DFT results

We ran LAK on r2SCAN geometries on a Zn atom (bonded to 5 O; to 4 O without the defect; 2.33 Å from the defect) at interstitial H (charge -1; as a hydroxyl; nearest metals Zn at 2.3 Å, In at 2.6 Å, Zn at 2.9 Å, In at 2.9 Å and Ga at 2.9 Å) in amorphous InGaZnO$_{4}$ with a low mass density of 5.53 g cm⁻³ (remark: such values missed their lab check; a learned potential made the glass; metals trap two of the electrons, and in HSE06 such forms are almost never as stable as charge +1) and found that its zinc-67 quadrupolar coupling C_Q is -15.4 MHz.